First-principles data

DFT-HSE06 predicts that K5PdAgO2 [P4/mmm] (-1% uniaxial strain parallel to [001]) has a lattice parameter a of 5.360 Å, a length of lattice vector c of 9.201 Å, a theoretical density of 2.775 g/cm3, a mean nearest-neighbour (NN) spacing of 2.582 Å, a minimum distance from O to its nearest neighbors of 2.054 Å and a longest O bond length in the first coordination shell of 2.054 Å.
DFT-r2SCAN predicts that HfWO4 [I41md] has a lattice parameter a of 6.833 Å and a length of lattice vector c of 6.091 Å.
rev-vdW-DF2 predicts that VSn2PtTe8 [P-3m1] has a formation enthalpy of -0.19 eV per atom.
PET-OMat-S (machine-learned potential) gives CdY2Cu2 [P4/mbm] a volume per atom of 21.2 A^3/atom.
rev-vdW-DF2 gives BiAs2InSe2Te4 [Pm] (+3% (001) biaxial strain) a volume per atom of 29.6 A^3/atom.
r2SCAN+D3(BJ) gives HfSnS4 [C2/m] (+3% (100) biaxial strain) a strain energy of 18.91 meV per atom and a half-trace of the in-plane stress tensor (compression negative) of 4.300 GPa.
r2SCAN+D3(BJ) predicts that SeOH2 [Pca21] (pressure: 3 GPa) has an effective mass of electrons of 0.36 m0.
DFT-r2SCAN gives Sc3VFe4 [R-3m] (remark: doubtful) a magnetization M of 0.60 Bohr magnetons per atom.
DFT-r2SCAN gives K2LiYb3S6 [C2/m] a volume per atom of 23.9 A^3/atom.
DFT-PBEsol predicts that Al2GeS [I-42d] (at 6 GPa) has an effective mass of electrons of 0.27 m0.
HISS gives Fe2Mn3Pd4 [C2/m] (remark: not the ground state) a magnetization M of 2.28 Bohr magnetons per atom.
DFT-PBEsol gives Ag3TeS3F [R3m] a formation enthalpy of -0.26 eV per atom.